First-principles data

Q: What does PBEsol + Boltzmann transport with a constant mean free path give for strontium palladium silicide (SrPd2Si2) in I4/mmm, #139 (cell and coordinates from the r²SCAN meta-GGA) (remark: not checked against measurements)?
A: The transverse orbital magnetoresistance Δρ/ρ (averaged over three axes, with field times mean free path at 100 T nm) is 1.3 %, the transverse orbital magnetoresistance Δρ/ρ (averaged over three axes, with field times mean free path at 1000 T nm) is 34 %, the longitudinal orbital magnetoresistance Δρ/ρ (averaged over three axes, with field times mean free path at 100 T nm) is 0.75 % and the longitudinal orbital magnetoresistance Δρ/ρ (averaged over three axes, with field times mean free path at 1000 T nm) is 17 %.

Task: estimate the ωB97M-V/C-PCM//B3LYP-D4 result for the aqueous cleavage of the Si-Ge bond of Si(GeH3)2(OH)-GeH3 (a cluster model of SiGe) by water (3 further explicit waters, in pure water, an alternative to the lowest path found, direct path with no adduct) (remark: this method missed its lab check; ωB97M-V's barriers for Ge and SiGe are far above those from measured etch rates).
Answer: Gibbs energy barrier at 25 °C (largest rise from the reactants or any minimum reached first) 99.5 kJ/mol

Task: estimate the PBE0-D3(BJ) on r2SCAN+rVV10 geometries result for one Ar atom in hydrogenated amorphous silicon nitride (a-SiN:H, 20 at.% H, Si44N62H26 supercell) (most stable site in a single supercell, center 3.26 Å from the nearest unperturbed host atom, shortest guest–host distance d(Ar–H) = 3.26 Å) (remark: not checked against measurements; the glass is a bond-switching model).
Answer: solution energy (from the free gas, negative if bound) -0.30 eV

Q: What does ωB97M-V//ωB97X-D3(BJ) give for gaseous RuF2⁻ (anion of: ruthenium difluoride)?
A: The ground-state spin multiplicity is 4.

Q: What does ωB97X-D3(BJ) give for the gas-phase reaction HfCpCl3 + HOSiH2OSiH2OH → Hf(OSiH2OSiH2OH)CpCl2 + HCl (second reactant: a molecular model of a pair of neighbouring silanols; surface modeled: silica)?
A: The H-O Mayer bond order (longer reacting bond in the second reactant) is 0.93.

Task: estimate the DFT-PBEsol result for Cu/Rh(111) (single adatom, 1.5% biaxial compression) (remark: the same calculation in r2SCAN+rVV10 missed its lab check on metal adatoms).
Answer: adsorption energy from the free atom (negative if bound) -3.400 eV

Task: estimate the LAK on r2SCAN geometries result for an O atom (bonded to 2 In and 2 Zn; 3.12 Å from the defect) at interstitial H (charge -1; as H on metal; nearest metals In at 1.9 Å, In at 2.1 Å, In at 2.8 Å, In at 2.8 Å and Zn at 2.9 Å) in low-density amorphous InGaZnO4 (4.75 g/cm³) (remark: such values missed their lab check; a learned potential made the glass; the structure isn't a minimum in HSE06; usually not the lowest form at this charge; the sign means little, as η is near 1).
Answer: quadrupole coupling C_Q of ¹⁷O 1.86 MHz

Q: What does ωB97M-V/SMD//B3LYP-D4 with no outer waters give for aqueous [Ga(C7H3NO4)(H2O)3]⁺ (octahedral, singlet, ligand bound by 2 carboxyl O and 1 ring N; ligand, in any protonation state: dipicolinate)?
A: The Wiberg bond order from Ga to the ligand's ring N is 0.40, the Wiberg bond order from Ga to the ligand's carboxyl O is 0.43, the lowest Wiberg bond order from Ga to water is 0.37 and the highest Wiberg bond order from Ga to water is 0.42.

Task: estimate the ωB97M-V/SMD//B3LYP-D4 with no outer waters result for the aqueous conversion of [CeCl2(OH)(H2O)5] (dodecahedral, doublet) to [CeCl2(OH)(H2O)4] (pentagonal bipyramidal, doublet) (balanced by liquid water) (remark: not checked against measurements).
Answer: standard Gibbs energy change at 25 °C 2.5 kJ/mol

Task: estimate the detailed balance with unit sticking on rev-vdW-DF2 result for the cyclo[CH(CH2CH3)CH2CH2CH2CH2] ring on Ni-terminated Ni2Si(100), δ phase, axes ordered b < a < c (remark: this method missed its lab check on binding energies).
Answer: log10 of the desorption rate constant in s⁻¹ (200 °C) 7.7, log10 of the desorption rate constant in s⁻¹ (300 °C) 9.3 and log10 of the desorption rate constant in s⁻¹ (400 °C) 10.4

Task: estimate the RPBE result for niobium nitride (NbN) in Fm-3m, #225 (fully relaxed (001)[110] shear deformation) (remark: the same calculation in r2SCAN missed its lab check; in r2SCAN the structure is unstable, or nearly so, even before it's strained; another distortion may set in much earlier; earlier instabilities weren't tested).
Answer: ideal shear strength (first peak of the true stress) 26.6 GPa

Task: estimate the B2GP-PLYP-D3(BJ)//ωB97X-D3(BJ) result for the gas-phase dissociative electron attachment e⁻ + Al(allyl)2 → Al(allyl) + allyl⁻ (remark: not checked against measurements).
Answer: thermochemical threshold energy at 0 K 0.70 eV

Task: estimate the r2SCAN+rVV10 result for TiO2 with a rutile-type crystal structure ((110) film strained 25% of the way to the lattice of RhO2, space group Ima2, the ideal rutile cell's axes a ≤ b) (remark: this method missed its lab check; its symmetry isn't settled; r2SCAN+rVV10 missed a lab check of how strain shifts anatase's soft mode; undoped rutile TiO2 comes out much too soft).
Answer: soft-mode frequency along a 94 cm-1, soft-mode frequency along b 94 cm-1, soft-mode frequency along c 65 cm-1, soft-mode share of the ionic permittivity along a 0.58, soft-mode share of the ionic permittivity along b 0.58 and soft-mode share of the ionic permittivity along c 0.39

Q: What does HSE06 on r2SCAN+rVV10 geometries give for t-phase (P42/nmc) HfO2 with P dopants on 12.5% and compensating vacancies on 3.12% of the cation sublattice (zero pressure, one Hf27P4O64 SQS) (remark: the same calculation in r2SCAN+rVV10 missed its lab check; the tetragonal cell is distorted, and is tetragonal only on average)?
A: The energy relative to the monoclinic phase is 22.3 meV per formula unit.

Q: What does HISS + transition-state theory with a kT/h prefactor give for a C dangling bond (three Si back bonds) near the interface of SiO2 with the polar faces of 4H-SiC (0.8 Å into the 4H-SiC from interface 2, the C face, (000-1), of 4H-SiC against SiO2, total charge 0, reaction: C-H + H2O → C-OH + H2) (remark: one path at one site in one model; an end point may not be fully relaxed; not checked against measurements)?
A: The log10 of the zero-point-corrected reverse rate per second (at 125 °C) is -40.2 and the log10 of the zero-point-corrected reverse rate per second (at 400 °C) is -18.3.

Task: estimate the r2SCAN + defect scattering theory result for aluminum-site sulfur in intermetallic RuAl in Pm-3m, #221 (remark: not checked against measurements).
Answer: residual resistivity in the dilute limit 2.94 μΩ cm per at.%

Task: estimate the binary-encounter-Bethe (BEB) theory on Hartree-Fock orbitals with an ωB97M-V threshold result for gaseous AuCl(PF3) (name: chloro(trifluorophosphine)gold) (remark: not checked against measurements; Hartree-Fock's electronic state may differ from DFT's).
Answer: peak total electron-impact ionization cross section 13.1 Å² and electron energy at the peak of the ionization cross section 90 eV

Task: estimate the ωB97M-V/C-PCM//B3LYP-D4 result for the acid attack by aqueous H3O⁺ on PH(O)(OCH2CH3)-OCH2CH3 that hydrolyzes its P-O bond (explicit solvation by 3 further H2O, 1 mol dm⁻³ etchant, by an associative mechanism) (remark: this method missed its lab check; in ωB97M-V/SMD it lies below a neighboring minimum, so is no barrier from that side; probably too high, as the hydronium must stay beside the bond).
Answer: Gibbs energy of the third transition state relative to the separated reactants (P-O breaks and H transfer, 25 °C) 98.8 kJ/mol

Q: What does ωB97X-D3(BJ) give for gaseous In(NHMe)3 (name: tris(methylamido)indium)?
A: The In-N distance (center to ligand) is 2.010 Å and the N-In-N angle is 120 degrees.

Task: estimate the r2SCAN-D4//ωB97X-D3(BJ) result for the gas-phase dissociative ionization e⁻ + MoF → Mo + F⁺ + 2 e⁻ (remark: not checked against measurements).
Answer: thermochemical threshold energy at 0 K 22.35 eV

Q: What does HSE06+rVV10 on r2SCAN+rVV10 geometries give for Ga adatom on free-standing 1H-WS2 monolayer with a WS_3 vacancy cut from the upper face, one W removed with three of its S neighbours (remark: not checked against measurements; leaving the opening costs more)?
A: The barrier to pass through the sheet from its deepest site is 0.84 eV.

Q: What does DFT (r2SCAN) give for Zn on Ga's site in wurtzite GaN in P63mc (charge -1, atom: N with 3 Ga at 1.91 to 1.92 Å and 1 Zn at 2.02 Å, 2.0 Å from the defect)?
A: The Bader charge of N (ground state) is -1.60 e and the change in the Bader charge of N (from the perfect crystal) is 0.01 e.

Q: What does DFT-PBEsol give for the band of the antisymmetric C-H stretch of CH3 bonded to Si (6 modes per cell) at the reacting site after the step O-H* + SiMe3(NMe2) → O-SiMe3* + HNMe2 on hydroxylated wurtzite ZnO(0001) (5.6 bridging OH/nm²) (cell area 1.1 nm²) (remark: not checked against measurements; the slab has an unscreened polarization field; the product may have lower forms; rough, from few k-points)?
A: The infrared intensity (per cell, summed over both in-plane directions) is 65 km/mol.

Task: estimate the r2SCAN with a full core hole result for an O atom (neighbours Zn at 1.93 Å (which has 4 O), In at 2.05 Å (5 O), In at 2.17 Å (5 O)) in amorphous In-Ga-Zn oxide (In:Ga:Zn = 1:1:2) (defect-free, quenched sample 2, 1 eV broadening, energy scale calibrated to ZnO's measured peak) (remark: such values missed their lab check; a learned potential made the glass).
Answer: onset of the O K-edge absorption (where the cross-section reaches 0.25 Mb) 531.29 eV, centroid of the O K-edge absorption (over 528 to 548 eV) 538.31 eV, peak energy of the O K-edge absorption (1st of 2 peaks) 532.8 eV and peak energy of the O K-edge absorption (2nd of 2 peaks) 536.9 eV

Q: What does RPBE give for OsSi in Pm-3m (remark: not checked against measurements; uses lower magnetic states in which it wasn't relaxed)?
A: The Schottky defect formation energy per formula unit (defects far apart) is 1.93 eV, the antisite pair formation energy (defects far apart) is 6.58 eV, the Os Frenkel pair formation energy (defects far apart) is 8.84 eV and the Si Frenkel pair formation energy (defects far apart) is 7.04 eV.

Q: What does DD-RSH-CAM give for interstitial cobalt in ordered In0.75Al0.25As in P-43m, #215 (ordered alloy) (remark: a lower state may be missing; a further charge may be stable; this method missed its lab check)?
A: The highest stable charge is 2 e and the lowest stable charge is 0.00 e.

Q: What does r2SCAN-D4//ωB97X-D3(BJ) give for the dissociation of an isolated IrHF molecule into IrF and H⁻ upon capture of a free electron (remark: not checked against measurements; includes a large, rough spin-orbit shift; a ground state's spin is unsure)?
A: The thermochemical threshold energy at 0 K is 2.19 eV.

Q: What does rev-vdW-DF2 give for Ni5Al3 in Cmmm?
A: The highest phonon frequency, without LO-TO splitting is 401 cm-1, the zero-point energy is 0.042 eV/atom and the vibrational entropy at 298 K per mole of formula units is 206.6 J/(mol K).

Q: What does RPBE + a Boltzmann size-effect model give for C49 HfSi2 in Cmcm (averaged over orientations, single crystal with fully diffuse surfaces) (remark: not checked against measurements; its bulk resistivity comes from a calculation that missed its lab check)?
A: The thin-film resistivity at 295 K (5 nm thick) is 48.3 μΩ cm, the thin-film resistivity at 295 K (10 nm thick) is 36.1 μΩ cm, the thin-film resistivity at 295 K (20 nm thick) is 29.5 μΩ cm and the thin-film resistivity at 295 K (50 nm thick) is 25.5 μΩ cm.

Q: What does RPBE//rev-vdW-DF2 give for the dissociation of adsorbed CH3NC(CH3)NCH into adsorbed CH2NC(CH3)NCH and H on the Al/Co-terminated CoAl(110) surface?
A: The activation barrier from the adsorbed reactant is 1.09 eV.

Task: estimate the ωB97M-V//ωB97X-D3(BJ) result for the gas-phase dissociation SiMe3(NHSiMe3)⁺ → SiMe2(NHSiMe3)⁺ + CH3 (remark: not checked against measurements).
Answer: dissociation energy at 0 K 1.03 eV

Q: What does hybrid DFT (HSE06) give for a gallium vacancy defect next to interstitial hydrogen in zinc-blende GaAs (charge -1, spin 1/2, about Cs symmetry, nucleus: H with 1 As at 1.51 Å, part of the defect, 2.86 Å from the atom with the most spin) (remark: probably depends on the cell's size)?
A: The isotropic ¹H hyperfine coupling a is 0.11 MHz, the axial ¹H hyperfine coupling b (A∥ = a + 2b) is -1.37 MHz and the net spin on the atom (in its Voronoi cell) is 0.016 electrons.